Calculated properties

## gas-phase ion-pair formation e⁻ + Ga(allyl)2 → Ga(allyl)⁺ + allyl⁻ + e⁻
r²SCAN-D4//ωB97X-D3(BJ) results
remark: not checked against measurements
thermochemical threshold at 0 K: 7.47 eV

## process PH2F(g) + e⁻ → PHF(g) + H⁺(g) + 2e⁻
PBE0-D3(BJ)//ωB97X-D3(BJ) results
remark: not checked against measurements
thermochemical threshold at 0 K: 16.81 eV

## Br-loss channel forming WClBr2⁻ in DEA to gaseous WClBr3
PBE0-D3(BJ)//ωB97X-D3(BJ) results
remark: not checked against measurements
thermochemical threshold at 0 K: 1.34 eV

## gas-phase dissociative ionization e⁻ + BCl(OMe) → B(OMe)⁺ + Cl + 2 e⁻
ωB97M-V//ωB97X-D3(BJ) results
remark: not checked against measurements
thermochemical threshold at 0 K: 12.08 eV

## the gas-phase ion-pair formation e⁻ + ReO2(OH) → ReO(OH)⁺ + O⁻ + e⁻
B2GP-PLYP-D3(BJ)//ωB97X-D3(BJ) results
remark: not checked against measurements
thermochemical threshold at 0 K: 14.20 eV

## gas-phase DEA reaction e⁻ + VF → V⁻ + F
PBE0-D3(BJ)//ωB97X-D3(BJ) results
remark: not checked against measurements
thermochemical threshold at 0 K: 5.13 eV

## gas-phase dissociative ionization e⁻ + GeHEt2 → GeEt2 + H⁺ + 2 e⁻
ωB97M-V//ωB97X-D3(BJ) results
remark: not checked against measurements
thermochemical threshold at 0 K: 15.71 eV

## gas-phase negative ion formation via e⁻ + SnCl3(OH) → SnCl2(OH) + Cl⁻
ωB97M-V//ωB97X-D3(BJ) results
remark: not checked against measurements
thermochemical threshold at 0 K: 0.02 eV

## the gas-phase ion-pair formation e⁻ + SnCl4(PH3) → SnCl4⁻ + PH3⁺ + e⁻
ωB97M-V//ωB97X-D3(BJ) results
remark: not checked against measurements
thermochemical threshold at 0 K: 7.47 eV

## the gas-phase ion-pair formation e⁻ + NbF4 → NbF3⁺ + F⁻ + e⁻
ωB97M-V//ωB97X-D3(BJ) results
remark: not checked against measurements
thermochemical threshold at 0 K: 10.68 eV

## gas-phase DI channel e⁻ + MoOCl(OH) → 2e⁻ + MoCl(OH)⁺ + O
ωB97M-V//ωB97X-D3(BJ) results
remark: not checked against measurements
thermochemical threshold at 0 K: 14.49 eV

## F⁻ + CCl2I⁺ ion-pair channel of gas-phase CFCl2I under electron impact
PBE0-D3(BJ)//ωB97X-D3(BJ) results
remark: not checked against measurements
thermochemical threshold at 0 K: 8.86 eV

## the gas-phase dissociative ionization e⁻ + IrBr(CO) → Ir(CO)⁺ + Br + 2 e⁻
B2GP-PLYP-D3(BJ)//ωB97X-D3(BJ) results
remark: not checked against measurements
thermochemical threshold at 0 K: 11.52 eV

## Cl-loss channel forming IrH⁻ in DEA to gaseous IrHCl
PBE0-D3(BJ)//ωB97X-D3(BJ) results
remark: not checked against measurements
thermochemical threshold at 0 K: 2.19 eV

## Cl-loss channel forming HfOCl⁻ in DEA to gaseous HfOCl2
ωB97M-V//ωB97X-D3(BJ) results
remark: not checked against measurements
thermochemical threshold at 0 K: 3.04 eV

## gas-phase dissociative electron attachment e⁻ + 4-ClC6H4NH2 → C6H5ClN⁻ (SMILES [NH]c1ccc(Cl)cc1) + H, parent molecule: 4-chloroaniline
CCSD(T)//ωB97X-D3(BJ) results
remark: not checked against measurements
thermochemical threshold at 0 K: 2.00 eV

## gas-phase dissociative ionization e⁻ + GaMe2(NCO) → GaMe2⁺ + NCO + 2 e⁻
CCSD(T)//ωB97X-D3(BJ) results
remark: not checked against measurements
thermochemical threshold at 0 K: 10.74 eV

## gas-phase ion-pair formation e⁻ + Te(tBu)F → Te(tBu)⁺ + F⁻ + e⁻
CCSD(T)//ωB97X-D3(BJ) results
remark: not checked against measurements
thermochemical threshold at 0 K: 8.27 eV

## gas-phase dissociative ionization e⁻ + BMe2(O2CH) → BMe2 + O2CH⁺ (rearranged) + 2 e⁻
B2GP-PLYP-D3(BJ)//ωB97X-D3(BJ) results
remark: not checked against measurements
thermochemical threshold at 0 K: 13.09 eV

## gas-phase dissociative electron attachment e⁻ + Si(iPr)Cl2 → Si(iPr)Cl⁻ + Cl
PBE0-D3(BJ)//ωB97X-D3(BJ) results
remark: not checked against measurements
thermochemical threshold at 0 K: 2.54 eV

## gas-phase electron-impact dissociative ionization In(NCO)3 + e⁻ → NCO⁺ + In(NCO)2 + 2e⁻
PBE0-D3(BJ)//ωB97X-D3(BJ) results
remark: not checked against measurements
thermochemical threshold at 0 K: 15.16 eV

## gas-phase negative ion formation via e⁻ + WO2Br2 → WO2Br + Br⁻
r²SCAN-D4//ωB97X-D3(BJ) results
remark: not checked against measurements
thermochemical threshold at 0 K: 0.78 eV

## the gas-phase dissociative ionization e⁻ + (CF3)2CHOH → CF3CHCF3 + OH⁺ + 2 e⁻, parent molecule: hexafluoroisopropanol
r²SCAN-D4//ωB97X-D3(BJ) results
thermochemical threshold at 0 K: 16.77 eV

## gas-phase dissociative ionization e⁻ + GeMe3I → GeMe3⁺ + I + 2 e⁻
CCSD(T)//ωB97X-D3(BJ) results
remark: not checked against measurements
thermochemical threshold at 0 K: 9.49 eV

## electron-induced fragmentation of a free Sb(NH2) molecule into a singly charged antimony cation, neutral NH2 and 2 outgoing electrons
PBE0-D3(BJ)//ωB97X-D3(BJ) results
remark: not checked against measurements; a ground state's spin is unsure; an atom's spin-orbit lowering may be too small
thermochemical threshold at 0 K: 11.09 eV

## gas-phase dissociative electron attachment e⁻ + GaH(OMe) → GaH + OCH3⁻
PBE0-D3(BJ)//ωB97X-D3(BJ) results
remark: not checked against measurements
thermochemical threshold at 0 K: 0.88 eV

## gas-phase negative ion formation via e⁻ + SiF2I2 → SiFI2 + F⁻
ωB97M-V//ωB97X-D3(BJ) results
remark: not checked against measurements
thermochemical threshold at 0 K: 3.14 eV

## the gas-phase dissociative ionization e⁻ + Bi(SH) → Bi + SH⁺ + 2 e⁻
r²SCAN-D4//ωB97X-D3(BJ) results
remark: not checked against measurements
thermochemical threshold at 0 K: 12.68 eV

## gas-phase ion-pair formation e⁻ + Mg(iPr-amd) → Mg⁺ + iPr-amd⁻ + e⁻, iPr-amd: N,N'-diisopropylacetamidinato
ωB97M-V//ωB97X-D3(BJ) results
remark: not checked against measurements
thermochemical threshold at 0 K: 8.08 eV

## O⁻ + NiO⁺ ion-pair channel of gas-phase NiO2 under electron impact
ωB97M-V//ωB97X-D3(BJ) results
remark: not checked against measurements; a ground state's spin is unsure
thermochemical threshold at 0 K: 10.61 eV

## gas-phase dissociative ionization e⁻ + NbO(OMe) → NbO⁺ + OCH3 + 2 e⁻
PBE0-D3(BJ)//ωB97X-D3(BJ) results
remark: not checked against measurements
thermochemical threshold at 0 K: 11.23 eV

## gas-phase dissociative ionization e⁻ + Hf(OMe)4(OH2) → Hf(OMe)3(OH2) + OCH3⁺ (rearranged) + 2 e⁻
PBE0-D3(BJ)//ωB97X-D3(BJ) results
remark: not checked against measurements
thermochemical threshold at 0 K: 12.29 eV